Calculated properties

Compound; System; Method; Remark; ¹⁷O NMR quadrupolar coupling parameter C_Q [MHz]
amorphous InGaZnO4; "O atom (bonded to 2 Ga and 1 Zn; 2.68 Å from the defect) at an O vacancy holding two H (charge 0; as two H on metals; the missing O was bonded to 2 In, 1 Ga and 1 Zn; nearest metals In at 2.1 Å, Zn at 2.2 Å, Ga at 2.3 Å, In at 2.6 Å and Zn at 3.0 Å)"; HSE06 on r2SCAN geometries; "such values missed their lab check; a learned potential made the glass"; 5.81